DFT results

Compound	Symmetry	System	Functional	Remark	Result
peroxide O-O bond arising from self-trapping of holes (net charge +2) in the amorphous In2O3 network	-	mean across valence-band-edge sites	r2SCAN	a learned potential made the glass; not checked against measurements, and a related check on crystals missed	transition level below conduction band (+2/0) 0.88 eV; transition level above valence band (+2/0) 0.15 eV
magnesium substituted on the hafnium site at the 180° domain wall on (010) in ferroelectric Pca2_1 Hf0.5Zr0.5O2	-	Pbca-like wall with tetragonal mode reversed and polar layers in registry, layered cation order along c, q = -2, defect at (0, 0, 0) in the nonpolar parent cell, one defect per 53 Å² of wall, wall motion with O passing through the cation plane	r2SCAN+rVV10	not checked against measurements; uncorrected for its images' field, which can attract the wall	barrier for the wall to step through the defect (easier direction) 0.854 eV; barrier for the wall to step through the defect (harder direction) 0.911 eV; highest overall climb for the wall to pass the defect (easier direction) 0.880 eV; highest overall climb for the wall to pass the defect (harder direction) 0.911 eV
amorphous InGaZnO4 quenched at 270 K/ps	-	Zn atom (bonded to 5 O; 2.17 Å from the defect) at an O vacancy (charge +2; the missing O was bonded to 3 In and 1 Zn; nearest metals In at 1.8 Å, Zn at 2.2 Å, In at 2.4 Å, In at 2.6 Å and Zn at 3.3 Å)	LAK on r2SCAN geometries	such values missed their lab check; a learned potential made the glass; includes a lasting rearrangement of the glass	quadrupole coupling C_Q of ⁶⁷Zn 19.3 MHz
TiAl	P4/mmm	randomly placed Al vacancies, 11.8 per 100 lattice sites, or 24% of the Al sites	PBEsol	the lattice partly rebuilt itself on relaxing; a cell changed shape, which a film might not allow	root-mean-square displacement of the atoms from their lattice sites 0.84 Å; largest principal strain against the perfect crystal at equal volume (in any cell, uncertain by up to 2 points) 22.8 %
Si–O bond cleavage in SiF3-OGe(OH)3 (a cluster model of SiGe oxide) by aqueous HF2⁻	-	3 additional explicit H₂O, etchant at 1 mol L⁻¹, associative reaction path	ωB97M-V/SMD//B3LYP-D4	this method missed its lab check; no saddle was found, so a constrained structure stands in for it	electronic energy of the first transition state relative to the separated reactants (Si-F forms) -52.7 kJ/mol
AlN	-	substitutional zirconium on the aluminum site (Zr(Al)), charge state +1, free-carrier scattering neglected, defect concentration 1 × 10²⁰ cm⁻³, directionally averaged	r2SCAN + T-matrix and Boltzmann transport	this method missed its lab check on dopants that give free carriers; the defect's scattering is probably a little low	reduction of the lattice thermal conductivity at 300 K 59 %; added thermal resistivity at 300 K 4.2 m K/kW
amorphous indium gallium zinc oxide with an atomic ratio of In:Ga:Zn = 5:1:3	-	O atom (of a hydroxyl; neighbours Zn at 2.03 Å (which has 3 O), In at 2.18 Å (5 O), In at 2.36 Å (6 O); H at 1.002 Å; 1.0 Å from the defect) at interstitial H (charge -1; as a hydroxyl; nearest metals Zn at 2.4 Å, In at 2.6 Å, Zn at 2.6 Å, In at 2.7 Å and Zn at 2.9 Å)	LAK on r2SCAN geometries	such values missed their lab check; a learned potential made the glass; it may ionize in a larger cell; metals trap two of the electrons, and in HSE06 such forms are almost never as stable as charge +1; includes a lasting rearrangement of the glass	quadrupole coupling C_Q of ¹⁷O -4.36 MHz; field-gradient asymmetry η 0.44
gas-phase dissociative electron attachment e⁻ + Zn(MeCp) → Zn + MeCp⁻	-	-	PBE0-D3(BJ)//ωB97X-D3(BJ)	not checked against measurements	thermochemical threshold energy at 0 K -0.96 eV
isolated neutral He–Bi diatomic system	-	lowest-energy state found, with respect to the isolated atoms	scalar-relativistic LDA	not checked against measurements; lacks spin-orbit coupling, which matters here	interaction energy (2 Å apart) 1.239 eV; interaction energy (2.2 Å apart) 0.659 eV; interaction energy (2.4 Å apart) 0.339 eV; interaction energy (2.6 Å apart) 0.166 eV; interaction energy (2.8 Å apart) 0.074 eV; interaction energy (3 Å apart) 0.027 eV
gaseous SiH2(nBu)	-	name: butyldihydridosilicon	r2SCAN-D4//ωB97X-D3(BJ)	not checked against measurements	vertical ionization energy 7.96 eV; adiabatic ionization energy 6.73 eV; vertical electron affinity 0.48 eV; anion vertical detachment energy 1.55 eV
SiH2CH3* → CH3* + SiH2* on Si-terminated NbSi2(10-12)	-	-	rev-vdW-DF2	-	C-Si distance in the transition state (breaking bond) 2.21 Å; magnitude of the transition state's imaginary frequency (rigid slab) 289 cm-1; net Bader charge on the adsorbate in the transition state -0.47 e; zero-point correction to the forward barrier -0.02 eV
gas-phase dissociative ionization e⁻ + LaH(vinyl)2 → LaH(vinyl)⁺ + C2H3 + 2 e⁻	-	-	B2GP-PLYP-D3(BJ)//ωB97X-D3(BJ)	not checked against measurements	thermochemical threshold energy at 0 K 8.60 eV
clean W(110) vs. a-Si3N4, σ(NH2) = 4.3 nm⁻², σ(NH) = 4.3 nm⁻²	-	initial uptake of tetraisopropoxohafnium with no inhibitor, precursor partial pressure 10 Pa	transition-state theory on r2SCAN+rVV10 (no better than guessing on published processes)	this method missed its lab check on sticking probabilities; first steps on ideal surfaces, not a film's selectivity; one patch of a glass that a learned potential made; the slab has a lower form; this approach missed its lab check on selectivity; uptake on W(110) may be too high	log10 of the uptake rate on W(110) over that on Si3N4 (150 °C) 0.0; log10 of the uptake rate on W(110) over that on Si3N4 (250 °C) 0.0; log10 of the uptake rate on W(110) over that on Si3N4 (350 °C) 0.5
InAs	F-43m	-	r2SCAN	-	Bader charge of In (on the site beside 4 As) 0.83 e; Bader charge of As (on the site beside 4 In) -0.83 e
an extra K atom in amorphous SiO2 with one OH group to six Si	-	charge +1, mean over cells	RPA on r2SCAN's orbitals	not checked against measurements; the glass is a bond-switching model; from 1 of 3 cells	change from r2SCAN in the barrier to migrate 10 Å from its lowest site 0.01 eV
O at an interstitial site in amorphous Ga-Zn oxide (Ga:Zn = 1:5 at. ratio)	-	peroxo species when q = 0, r(O–Zn) = 2.01, 2.05, 2.08 Å and, for the partner atom, r(O′–Zn) = 2.00, 2.14 Å	HISS	a learned potential made the glass; not checked against measurements, and a related check on crystals missed; a single hole may be bound too weakly; one site in one model; includes a lasting rearrangement of the glass; a lower form of another sort isn't counted	transition level below conduction band (-1/-2) 2.35 eV; transition level above valence band (-1/-2) 1.12 eV
gaseous SiCl2(SH)⁺	-	singlet, cation of: dichloro(sulfanyl)silicon	ωB97X-D3(BJ)	-	Si-Cl distance (center to ligand) 1.951 Å; Si-S distance 2.025 Å; Cl-Si-Cl angle 119 degrees; smallest Cl-Si-S angle 118 degrees; largest Cl-Si-S angle 123 degrees
aniline adsorbed on 4H-SiC(0001), with one H on each top Si atom	-	molecular adsorption, coverage 1.02 nm⁻²	HSE06-D3//r2SCAN+rVV10	not checked against measurements	adsorption energy (negative if bound) -0.59 eV
diamond cubic Si	Fd-3m	In on Si's site next to interstitial Si, charge 0, spin 1/2, about Cs symmetry, nucleus: Si with 4 Si at 2.35 to 2.40 Å, 2.73 Å from the atom with the most spin	r2SCAN on HSE06 geometries	probably depends on the cell's size	net spin on the atom (in its Voronoi cell) 0.029 electrons
α-B2O3	P3121, no. 152	-	RPBE//rev-vdW-DF2	not checked against measurements; has imaginary modes	formation energy (from α-boron and O₂ gas) -2.2 eV per atom
clean Si-Co-Si trilayer-terminated CoSi2(111)	-	W atom (in F5W; bonded to 5 F, and to Co of the surface) of reacted WF6 (split into F5W (on Co and Si) and F (on Si)), adsorption density 0.91 nm⁻²	r2SCAN ΔSCF on r2SCAN+rVV10 geometries	not checked against measurements; other products may be lower; less sure for a transition metal in a compound	core-level W 4f7/2 binding-energy shift (relative to W bonded to 6 F in gaseous WF6, after adding the adsorbate-free surface's work function) -6.81 eV; initial-state part of the W 4f7/2 shift (relative to W bonded to 6 F in gaseous WF6, after adding the adsorbate-free surface's work function) -2.34 eV; final-state (screening) part of the W 4f7/2 shift (relative to W bonded to 6 F in gaseous WF6, after adding the adsorbate-free surface's work function) -4.47 eV
the gas-phase dissociative electron attachment e⁻ + IrCp(CO)(PH3) → Ir(CO)(PH3) + Cp⁻	-	-	B2GP-PLYP-D3(BJ)//ωB97X-D3(BJ)	not checked against measurements	thermochemical threshold energy at 0 K 2.34 eV
sinoite (Si2N2O)	-	substitutional phosphorus on the silicon site (P(Si)), charge -1, atom: P with 1 O at 1.61 Å and 2 N at 1.76 to 1.78 Å, part of the defect	r2SCAN ΔSCF	such values missed their lab check, which had only other elements	core-level P 2p binding-energy shift (relative to P on Si's site at charge +1) -3.89 eV; initial-state part of the P 2p shift (relative to P on Si's site at charge +1) -3.82 eV; final-state (screening) part of the P 2p shift (relative to P on Si's site at charge +1) -0.07 eV
aqueous reaction H3PO4 + In(OH)2(NHIn(OH)2(H2O))(H2O) → P(O)(OH)2(OIn(OH)2(H2O)) + In(OH)2(NH2)(H2O)	-	1 M undissociated species in pure water, implicit solvent only	PBE0-D3(BJ)/SMD//B3LYP-D4	checked against only a few measurements	Gibbs energy of reaction at 25 °C -46.3 kJ/mol